Calculated properties

Crystal  System  Theory  Remark  Initial-state In 1s binding-energy shift (relative to its element's mean in the defect-free film) [eV]  Initial-state In 1s binding-energy shift (relative to the same atom without the defect) [eV]
InGaZnO$_{4}$ in the amorphous phase  In atom (neighbours O at 2.09, 2.10, 2.12, 2.17 and 2.50 Å; nearest metal In at 3.18 Å; 2.4 Å from the defect) at an O vacancy (charge +2; the missing O was bonded to 3 In and 1 Zn; nearest metals In at 2.1 Å, Zn at 2.2 Å, In at 2.4 Å, In at 2.9 Å and Ga at 3.0 Å)  r2SCAN  not checked against measurements; a learned potential made the glass; without the cell's charged background, about 0.2 eV higher per unit of positive charge; with the core hole its sign may differ  0.58  0.57